{"compound": "reaction Sc(Me-amd)3* → Sc(CH3NC(CH3)NCH2)(Me-amd)2* + H* on Al/Sc-terminated Al3Sc(111) precovered with 6.9 H per nm²", "system": "2.03 nm² cell, Me-amd: N,N'-dimethylacetamidinate", "method": "r2SCAN+rVV10//rev-vdW-DF2", "remark": "the same calculation in rev-vdW-DF2 missed its lab check on clean surfaces' barriers; the layer rearranges into a higher form than its reference, and a lower one may exist; the search may have missed a lower arrangement of the layer", "activation barrier from the adsorbed reactant [eV]": 1.27, "energy of the transition state relative to the gas-phase reactant [eV]": -0.73}
{"compound": "SiCl2I2* → SiClI2* + Cl* on the Ni/Si-terminated NiSi(010) surface (lattice parameters b < a < c)", "method": "RPBE//rev-vdW-DF2", "remark": "the path may rise further; only an estimate, as no saddle converged; the reactant is unbound in this method, so this means little", "activation barrier from the adsorbed reactant [eV]": 0.24}
{"compound": "reaction AlH3(N(CH3)3)* → AlH2(N(CH3)3)* + H* on Al-terminated Al3Ti(110) precovered with 6.4 I per nm²", "system": "1.4 nm² cell", "method": "RPBE//rev-vdW-DF2", "remark": "an adsorbed state may be short-lived; the layer has a lower arrangement that the search missed; the reactant is unbound in this method, so this means little", "activation barrier from the adsorbed reactant [eV]": 0.10}
{"compound": "*MoO2I2 → *MoOI2 + *O on Mo(321) predosed with iodine to 5.4 atoms nm⁻²", "system": "1.11 nm² cell", "method": "optB88-vdW//rev-vdW-DF2", "remark": "the same calculation in rev-vdW-DF2 missed its lab check on clean surfaces' barriers; the layer rearranges into a higher form than its reference, and a lower one may exist; the barrier may be far too high, as the path may not begin at the reactant's lowest pose", "activation barrier from the adsorbed reactant [eV]": 0.69}
{"compound": "reaction CoCp(CO)2* → Co(cyclo[CCHCHCHCH])(CO)2* + H* on Si-terminated CoSi2(111) precovered with 6.1 Co per nm²", "system": "1.49 nm² cell", "method": "r2SCAN+rVV10//rev-vdW-DF2", "remark": "the same calculation in rev-vdW-DF2 missed its lab check on clean surfaces' barriers; may include the slab's own magnetism; an adsorbed state may be short-lived; it may split as it lands", "activation barrier from the adsorbed reactant [eV]": 0.40}
{"compound": "the reaction CC(O)O* → CO2* + C* on Pt(111)", "method": "r2SCAN+rVV10//rev-vdW-DF2", "remark": "the same calculation in rev-vdW-DF2 missed its lab check", "activation barrier from the adsorbed reactant [eV]": 0.58}
{"compound": "HCO* → CH* + O* on the Si-terminated Mo5Si3(110) surface", "method": "rev-vdW-DF2", "remark": "this method missed its lab check", "activation barrier from the adsorbed reactant [eV]": 0.65}
{"compound": "reaction MoCp2* → Mo(cyclo[CCHCHCHCH])(Cp)* + H* on Si-terminated hexagonal MoSi2(10-11)", "method": "r2SCAN+rVV10//rev-vdW-DF2", "remark": "the same calculation in rev-vdW-DF2 missed its lab check; the surface itself rearranges; a lower path, on which other bonds change too, may exist; a much lower path may exist", "activation barrier from the adsorbed reactant [eV]": 1.77}
{"compound": "CH2C(O)CHC(CH2)O* dissociation to CH2C(O)CHC(CH)O* + H* on the RuAl(110) surface exposing both Al and Ru", "method": "r2SCAN+rVV10//rev-vdW-DF2", "remark": "the same calculation in rev-vdW-DF2 missed its lab check; the slab's lower magnetic state isn't used", "activation barrier from the adsorbed reactant [eV]": 0.21}
{"compound": "the reaction CH3NH2* → CH3* + NH2* on Sc/Si-terminated ScSi(010) (axes c < a < b)", "method": "rev-vdW-DF2", "remark": "this method missed its lab check", "activation barrier from the adsorbed reactant [eV]": 1.40, "energy of the transition state relative to the gas-phase reactant [eV]": 0.23}
{"compound": "bond cleavage in BH3* to yield BH2* and H* on Rh(211) with an acetylacetonate adlayer of 1.7 ligands nm⁻²", "system": "1.78 nm² cell, acac: acetylacetonate", "method": "optB88-vdW//rev-vdW-DF2", "remark": "the same calculation in rev-vdW-DF2 missed its lab check on clean surfaces' barriers", "activation barrier from the adsorbed reactant [eV]": 0.17}
{"compound": "reaction Al(Me-amd)(C2H5)2* → Al(C2H5)2* + Me-amd* on Al/Cu-terminated θ-CuAl2(101)", "system": "Me-amd: N,N'-dimethylacetamidinate", "method": "RPBE//rev-vdW-DF2", "remark": "the reactant is unbound in this method, so this means little", "activation barrier from the adsorbed reactant [eV]": 0.20}